First-principles data

* ThGeTe in I4/mmm: DFT (PBEsol) DOS within ~0.4 eV of EF 0.279 states/eV per atom, G_VRH 48.04 GPa, polycrystalline Young's modulus (Hill) 121.2 GPa, elastic tensor component C11 136.8 GPa, elastic tensor component C12 55.09 GPa, elastic tensor component C13 63.55 GPa
* Y₂Fe₂CuNi₆Pt in P6̄m2, 1:1 superlattice: DFT (PBEsol) DOS within ~0.4 eV of EF 0.963 states/eV per atom, spin polarisation in the vicinity of the Fermi level -41.29 %, max. atomic spin moment ms 2.611 Bohr magnetons
* ordered TiMo₀.₅W₀.₅Se₄ in P6̄m2, 2:2 superlattice: r2SCAN+D3(BJ) DOS within ~0.4 eV of EF 0.277 states/eV per atom
* ordered HfSTe₀.₅Se₀.₅ in Cm, 1:1 superlattice: WC DOS within ~0.4 eV of EF 0.138 states/eV per atom
* PdFe₂ in I4/mmm: revTPSS DOS within ~0.4 eV of EF 0.862 states/eV per atom, spin polarisation in the vicinity of the Fermi level -62.57 %, max. atomic spin moment ms 2.842 Bohr magnetons
* ordered Hf₁.₅Zr₁.₅CN in R32, 1:1 superlattice: DFT-LDA DOS within ~0.4 eV of EF 0.583 states/eV per atom
* YTaSiGe in Pmc2₁, 1:1 superlattice: r2SCAN+rVV10 DOS within ~0.4 eV of EF 0.311 states/eV per atom
* calcium diantimonide in Cmcm: DFT (PBEsol) DOS within ~0.4 eV of EF 0.315 states/eV per atom